Simulation summary

| Crystal | Symmetry | System | Theory | Remark | Result |
|---|---|---|---|---|---|
| Sn5Li2 | P4/mbm | r2SCAN structure | r2SCAN + spin-orbit coupling | - | ρλ along the a axis at constant λ 11.7 ×10⁻¹⁶ Ω m²; ρλ along the c axis at constant λ 10.4 ×10⁻¹⁶ Ω m²; ρλ (constant λ, from direction-averaged σ) 11.2 ×10⁻¹⁶ Ω m² |
| CaCu9Cd2 | P4/mbm | r2SCAN structure | LAK | - | ρλ along the a axis at constant λ 10.6 ×10⁻¹⁶ Ω m²; ρλ along the c axis at constant λ 13.1 ×10⁻¹⁶ Ω m²; ρλ (constant λ, from direction-averaged σ) 11.3 ×10⁻¹⁶ Ω m² |
| Pt2YSi2 | I4/mmm | - | GGA-PBEsol | not checked against measurements; the phonons aren't converged; the lattice has imaginary phonons at 295 K in one or more functionals | ρλ along the a axis at constant λ 12.5 ×10⁻¹⁶ Ω m²; ρλ along the c axis at constant λ 8.99 ×10⁻¹⁶ Ω m²; directionally averaged resistivity–mean free path product, constant-λ approximation 11.0 ×10⁻¹⁶ Ω m² |